First-principles data

Task: estimate the ωB97M-V/C-PCM//B3LYP-D4 result for aqueous etching of the Ge-Ge bond of a corner Ge(OH)-Ge on a ten-atom germanium cage capped with H (a cluster model of a (111) germanium face) by HF2⁻ (3 further explicit waters, etchant at 1 mol/L, associative path) (remark: this method missed its lab check; ωB97M-V's barriers for Ge and SiGe are far above those from measured etch rates).
Answer: maximum Gibbs energy rise from the reactants or any minimum to a later transition state at 25 °C 142.3 kJ mol⁻¹ and log10(k_Eyring/s⁻¹) per bond at 25 °C with 1 mol/L etchant -12.1